r²SCAN with semicore states predicts that a Ga atom (bonded to 4 O at 1.82 to 1.86 Å) in a-InGaZnO4 (defect-free, quenched sample 5) (remark: such values missed their lab check; a learned potential made the glass) has a quadrupole coupling C_Q of ⁷¹Ga of 12.0 MHz.